Computed values

| crystal | symmetry | system | functional | result |
|---|---|---|---|---|
| Fe1 Mn2 Nb2 Si1 | Cmcm | - | r2SCAN | ΔE_f -0.33 eV atom⁻¹ |
| Ag8 Au1 O64 Sc7 Se16 | C2/m | - | r2SCAN | atomic volume 14.7 Å³/atom |
| Ba1 Pd5 | Pnma | - | r2SCAN | atomic volume 20.6 Å³/atom |
| Co2 Nb1 | Fd3̄m | - | LDA | magnetic moment per atom 0.00 μ_B/atom |
| Fe3 Ir8 Li1 Sc4 | Pm3̄m | - | r2SCAN | modulus of rigidity (G) 83 GPa; modulus of elasticity in tension 218 GPa |
| B2 Mg1 O5 Sr1 | P2₁/c | - | HSE06 | theoretical lowest direct bandgap 6.65 eV |
| Mg1 Ni1 O3 | C2/m | - | r2SCAN+rVV10 | magnetic moment per atom 0.00 μ_B/atom |
| Co2 Mn1 O12 Sc6 | I4₁/amd | neutral oxygen-site vacancy, O-rich | r2SCAN+U+rVV10 | formation energy 6.75 eV |